DFT results

The (111) surface of AgCuSiSe₃ (No. 9) was studied in r²SCAN, where its surface energy γ equals 0.33 J m-2.